Simulation summary

1. ordered Si0.75Ge0.25C (Cm), ordering with Cm symmetry, 33% of pairs unlike: r2SCAN configurational energy relative to the ordered Cm structure containing 42% unlike pairs -0.831 meV per atom